{"compound": "WTaSTe3", "space_group": "P3m1", "method": "revTPSS", "D(E) averaged from about 0.2 eV below to about 0.2 eV above EF [states/eV per atom]": 0.738}
{"compound": "CoRuGeSi", "space_group": "P21", "system": "on the lattice of CoNiGeSi", "method": "DFT (PBE)", "D(E) averaged from about 0.2 eV below to about 0.2 eV above EF [states/eV per atom]": 0.530, "maximum atom-resolved spin moment [μ_B]": 0.645}
{"compound": "1T-tantalum disulphide", "space_group": "P-3m1", "method": "DFT-LDA", "D(E) averaged from about 0.2 eV below to about 0.2 eV above EF [states/eV per atom]": 0.470, "average band velocity magnitude at EF [10⁵ m/s]": 5.554}
{"compound": "calcium pernitride", "space_group": "I4/mmm", "method": "RPBE", "D(E) averaged from about 0.2 eV below to about 0.2 eV above EF [states/eV per atom]": 0.489, "average band velocity magnitude at EF [10⁵ m/s]": 5.036}
{"compound": "Nb2WCN2", "space_group": "P3m1", "method": "DFT (PBE)", "D(E) averaged from about 0.2 eV below to about 0.2 eV above EF [states/eV per atom]": 0.189}
{"compound": "HfTiNb2N4", "space_group": "P2/m", "method": "r2SCAN+rVV10", "D(E) averaged from about 0.2 eV below to about 0.2 eV above EF [states/eV per atom]": 0.395}
{"compound": "Sn3Pb2Si", "space_group": "Cm", "system": "fixed Sn3Ge2Si cell", "method": "r2SCAN meta-GGA", "D(E) averaged from about 0.2 eV below to about 0.2 eV above EF [states/eV per atom]": 0.502}
{"compound": "Bi2TiAlO6", "space_group": "Fm-3m", "method": "DFT (PBE)", "remark": "doubtful", "D(E) averaged from about 0.2 eV below to about 0.2 eV above EF [states/eV per atom]": 0.323}
{"compound": "NbWSe4", "space_group": "P-6m2", "method": "DFT (PBE)", "D(E) averaged from about 0.2 eV below to about 0.2 eV above EF [states/eV per atom]": 0.480}
{"compound": "HfTiN2", "space_group": "C2/m", "method": "DFT (PBEsol)", "D(E) averaged from about 0.2 eV below to about 0.2 eV above EF [states/eV per atom]": 0.391}
{"compound": "HfTiSi4", "space_group": "Amm2", "method": "DFT-LDA", "D(E) averaged from about 0.2 eV below to about 0.2 eV above EF [states/eV per atom]": 0.233}
{"compound": "MoReS2Se2", "space_group": "P-6m2", "system": "+0.75% [11-20] uniaxial strain", "method": "PBE+D3(BJ)", "D(E) averaged from about 0.2 eV below to about 0.2 eV above EF [states/eV per atom]": 0.403, "ΔE vs. the undeformed cell [meV per atom]": 0.509, "longitudinal stress in uniaxial tension (+) or compression (−) [GPa]": 1.243}